First-principles data

| compound | case | method | mean in-plane Young's modulus of the sheet [N/m] |
|---|---|---|---|
| cadmium diiodide (CdI2) | two-dimensional crystal | DFT (PBEsol) | 24.75 |